With PBEsol, we obtain for V₂PdO₆ (C2/m, #12) a lowest optical phonon at the zone centre (negative if imaginary) of 131.2 cm⁻¹, a mean electronic relative permittivity of 6.234 and a long-wavelength refractive index (mean over directions) of 2.497.
Calculations on BeHgS2 (Pmc21) with PBEsol yield a volume of 19 Å³/atom.
Calculations on ordered Sn₀.₂₅Ge₀.₁₂₅Si₀.₆₂₅ (P3m1, #156) (-0.8% biaxial strain in the (0001) plane) with OFR2 yield a computed band gap of 0.0 eV.
With WC, we obtain for rock-salt LaN (Fm-3m) a computed band gap of 0.0 eV.
Calculations on CuMoNbTi (F4̄3m, #216) with HSE06 (remark: without LO-TO splitting) yield a highest zone-center phonon of 239 cm-1.
With r2SCAN+D3(BJ), we obtain for SnKFI₂ (P2₁/m, #11) (+3% biaxial strain in the (001) plane, other dimensions held) (remark: without LO-TO splitting) a highest zone-center phonon of 414 cm-1.
Calculations on PbCdF₆ (R3̄, #148) with HSE06 yield a computed smallest direct gap of 4.284 eV.
Calculations on ordered SrTe₀.₂Se₀.₈ (I4/mmm, #139) (at 1 GPa) with PBEsol yield a volume of 30 Å³/atom.
With PBEsol, we obtain for MnZnSn (P4/nmm) (on the lattice of MnZnGe) a lowest optical phonon at the zone centre (negative if imaginary) of 103.2 cm⁻¹.
Calculations on ZrSrSi₂O₇ (C2, #5) with HSEsol yield a computed smallest direct gap of 6.511 eV.
With vdW-DF2, we obtain for LuK₂RbBr₆ (R3, #146) (remark: doubtful) a hole mass (harmonic mean over directions) of 6.340 m_e.
Calculations on Bi₄MgO₈ (P1̄, #2) (+2% biaxial strain in the (001) plane) with PET-OMAD-S+D3(BJ) (machine-learned potential) (remark: without LO-TO splitting) yield a highest zone-center phonon of 528 cm-1.